Calculated properties

WCoGe [P31m], Sn substituting for Ge (9-fold site), 1 in 9
functional: hybrid DFT (HSE06)
remark: doubtful: the cells may be in different spin or electronic states, so their differences needn't come from the stated change
substitution energy E_sub: 0.98 eV

TiAu4 [C2/m], In substituting for Au, 1 in 24
functional: SevenNet-l3i5 (machine-learned potential)
substitution energy E_sub: 0.12 eV

β-Al2TiO5 [Cmcm], Sc substituting for Ti, 1 in 6
functional: DFT (r2SCAN)
substitution energy E_sub: 2.13 eV

Mg5Ni [P-62m], Sn substituting for Mg (next to 10 Mg and 2 Ni), 1 in 30
functional: vdW-DF
remark: doubtful: it includes the strain energy of another functional's geometry
substitution energy E_sub: -0.18 eV

Mo3VS3Se5 [P3m1], antimony substituting for selenium (site 4 of 5), 1 in 15
functional: rVV10
substitution energy E_sub: 1.90 eV

ordered YSc0.5In0.5N2 [Pmm2], phosphorus substituting for nitrogen (next to 3 In, 2 Sc and 1 Y), 1 in 16
functional: hybrid DFT (HSE06)
remark: doubtful: it includes the strain energy of another functional's geometry
substitution energy E_sub: 1.72 eV

ordered GaP0.5As0.25Sb0.25 [Pm], tin substituting for arsenic, 1 in 4
functional: PET-OMAD-S (machine-learned potential)
substitution energy E_sub: 1.34 eV

ordered Mg1.5Zn0.5IrSi [P3m1], manganese substituting for magnesium (next to 4 Ir, 4 Mg and 3 Si), 1 in 12
functional: rVV10
remark: doubtful: it includes the strain energy of another functional's geometry
substitution energy E_sub: 0.96 eV

potassium perrhenate [C2/c], cesium substituting for potassium, 1 in 4
functional: DFT-LDA
remark: doubtful: it includes the strain energy of another functional's geometry
substitution energy E_sub: 0.26 eV

VPt3S2Se6, bismuth substituting for sulfur (next to 3 Pt) in a sheet, 1 in 6
functional: DFT (r2SCAN)
substitution energy E_sub: 0.99 eV

CdHg2Se2Te [Cm], antimony substituting for tellurium, 1 in 6
functional: r2SCAN+D3(BJ)
substitution energy E_sub: 1.44 eV

Cr3Mn3Te8 [R-3m], selenium substituting for tellurium (next to 3 Cr and 1 Mn), 1 in 16
functional: DFT (r2SCAN)
substitution energy E_sub: -0.48 eV

ordered Sn0.125Ge0.25Si0.625 [Pmm2], gallium substituting for germanium (site 2 of 2), 1 in 8
functional: MACE-MPA-0 (machine-learned potential)
substitution energy E_sub: 0.25 eV

ScHf2ZrN4 [P2/m], carbon substituting for nitrogen (next to 3 Hf, 1 Sc and 2 Zr), 1 in 16
functional: r2SCAN+D3(BJ)-ATM
substitution energy E_sub: 1.52 eV

Ca2RhNiGe2 [P-4m2], Fe substituting for Rh, 1 in 4
functional: hybrid DFT (HSE06)
remark: doubtful: it includes the strain energy of another functional's geometry
substitution energy E_sub: 0.44 eV

ordered Cs1.5Rb0.5CdPb [Pm], thallium substituting for lead (site 2 of 2), 1 in 8
functional: DFT (PBEsol)
substitution energy E_sub: 0.67 eV

MgGa2SnN4 [I-42m], Nb substituting for Sn, 1 in 4
functional: DFT (PBEsol)
substitution energy E_sub: -1.36 eV

Ba3Pt3Ga [P-1], strontium substituting for barium (next to 2 Ga and 6 Pt), 1 in 12
functional: DFT (PBEsol)
substitution energy E_sub: -0.07 eV

Ga3As2Sb [P31m], tellurium substituting for arsenic (site 2 of 2), 1 in 12
functional: PBEsol+D3(BJ)
remark: doubtful: it includes the strain energy of another functional's geometry
substitution energy E_sub: 0.61 eV

ScCuIn [P63/mmc], niobium substituting for scandium, 1 in 12
functional: DFT-LDA
remark: doubtful: it includes the strain energy of another functional's geometry
substitution energy E_sub: 1.19 eV

niobium monosulfide [P3m1], gallium substituting for niobium, 1 in 18
functional: DFT (r2SCAN)
substitution energy E_sub: 2.37 eV

IrCo2NiAl4 [R-3m], zinc substituting for aluminum (next to 6 Al, 4 Co, 3 Ir and 1 Ni), 1 in 16
functional: PET-OMat-S (machine-learned potential)
substitution energy E_sub: 1.12 eV

ilmenite-type zinc metatitanate [R-3], selenium substituting for zinc, 1 in 8
functional: WC
remark: doubtful: it includes the strain energy of another functional's geometry
substitution energy E_sub: 4.39 eV

wurtzstannite CZTS, iodine substituting for sulfur (site 3 of 3), 1 in 16
functional: MACE-MPA-0 (machine-learned potential)
substitution energy E_sub: 0.75 eV

ordered In0.5Ga0.125Al0.375P [Cm], thallium substituting for aluminum (site 2 of 2), 1 in 6
functional: hybrid DFT (HSE06)
substitution energy E_sub: 1.86 eV

In3Ga2Al3As8 [Cm], Se substituting for As (site 4 of 8), 1 in 24
functional: SOGGA
remark: doubtful: it includes the strain energy of another functional's geometry
substitution energy E_sub: 0.08 eV

Cu3SbTe4 [Pmn21], Sn substituting for Sb, 1 in 4
functional: MACE-MPA-0 (machine-learned potential)
substitution energy E_sub: -0.67 eV

Zr5Si3N [P63/mcm], hafnium substituting for zirconium (8-fold site), 1 in 20
functional: DFT (r2SCAN)
substitution energy E_sub: 0.08 eV

Mg5VO6 [C2/m], fluorine substituting for oxygen (site 2 of 2), 1 in 18
functional: r2SCAN+D3(BJ)
remark: doubtful: it includes the strain energy of another functional's geometry
substitution energy E_sub: 2.82 eV

La2Ir3AgSb4 [C222], tin substituting for antimony (site 3 of 3), 1 in 12
functional: DFT (PBEsol)
substitution energy E_sub: 0.23 eV

Na2PbMnCl6 [R3], Se substituting for Cl (site 1 of 2), 1 in 24
functional: PET-OMat-S (machine-learned potential)
substitution energy E_sub: 2.37 eV

CdHgOSe [Pca21], gold substituting for mercury, 1 in 8
functional: optB88-vdW
remark: doubtful: it includes the strain energy of another functional's geometry
substitution energy E_sub: 0.95 eV